First-principles data

formula & symmetry & case & theory & remark & result & experiment \\
\hline
Si(111) with mixed Br/Cl/NC termination (1/3 ML each) & - & - & GGA-PBEsol & counted from the hydrogen-terminated face & induced surface stress Δσs -0.208 N/m & - \\
AgCdCr₂O₈ (silver cadmium chromium oxide) & C2/m & - & r2SCAN+U & - & formation energy per atom -1.39 eV per atom & - \\
Pr₂Ir₃Ge₅ (praseodymium iridium germanide) & Ibam & spin-paired calculation & r²SCAN & - & formation energy per atom -0.81 eV per atom & - \\
AlInSb₂ system under study & - & - & VASP (mBJ) & - & coefficient of radiative recombination (B) 1.07 10⁻¹⁰ cm³/s; log₁₀ of the direct e-e-h Auger–Meitner coefficient Cn -31.02 cm⁶/s; height of the lowest X or L valley 0.00301 eV & - \\
Lu₅Ni₂Sn intermetallic & I4/mcm & - & r²SCAN & - & formation energy per atom -0.47 eV per atom & - \\
Ba3Ta2O8 & R-3m & - & r²SCAN & - & stabilization energy due to electron self-trapping 0.85 eV; self-trapped electron level depth 2.76 eV; Ta-centered electron polaron level depth 2.76 eV & - \\
ZnIn₂Ga₂O₇ (zinc indium gallium oxide) & P6₃mc & (10-10) facet, a different cut & r²SCAN & may be polar & surface energy per unit area 1.52 J/m^2 & - \\
Si: silicon with 2 Pt and 2 H added, structure ca6f9c & - & - & our DFT code (PBEsol) & - & energy difference ΔE with respect to the starting configuration -0.90 eV & - \\
GaN: GaN with 1 C, 1 Mg and 1 H added, and 1 Ga and 2 N removed, structure 6a992a & - & - & our DFT code (PBEsol) & - & energy difference ΔE with respect to the starting configuration -1.58 eV & - \\
Na3La2Th & P-3m1 & - & r²SCAN & - & magnetic moment 0.00 μB per atom & - \\
Mn₄CoSb₄ (manganese cobalt antimonide) & Pmm2 & - & r²SCAN & - & mass density 7.22 g/cm^3; cohesive energy of the solid 3.25 eV per atom; density of states at the Fermi energy 0.406 per eV per atom & - \\
Na₄SnS₄ (sodium tin sulfide) & P-42₁c & - & r2SCAN+rVV10 & - & mass density 2.70 g/cm^3; decomposition energy (negative if stable) -26 meV/atom; cohesive energy of the solid 3.41 eV per atom & density 2.637 g/cm³ (tetragonal, calculated from the measured cell, X-ray) \\